DFT results

Formula; System; Theory; Remark; EFS relative to neutral site + H2O(g) [eV]
a regular Zr-O bond near the interface of amorphous ZrO2 on amorphous SiO2; 2.1 Å into the amorphous ZrO2 from interface 1, total charge 0, reaction: Zr-O + H2O → Zr-OH + H-O; HSE06; "one path at one site in one model; the bonds that change differ from those named; an end point may not be fully relaxed; may include a change elsewhere in the stack; the path dips below its end; not checked against measurements"; 1.09
a regular Si-N bond near the interface of Si3N4 on the polar faces of GaN; 1.1 Å into the amorphous Si3N4 from interface 2, the N face, (000-1), of GaN against Si3N4, total charge 0, reaction: Si-N + H2O → Si-OH + H-N; HISS; "one path at one site in one model; the bonds that change differ from those named; an end point may not be fully relaxed; may include a change elsewhere in the stack; the path dips below its end; not checked against measurements"; -0.44
V_O defect in the interface region of Si4O5N2 on Si(001); 0.3 Å into the amorphous Si4O5N2 from interface 1, total charge 0, reaction: Si-Si + H2O → Si-OH + H-Si; HSE06; "one path at one site in one model; an end point may not be fully relaxed; the path dips below its end; not checked against measurements"; 0.90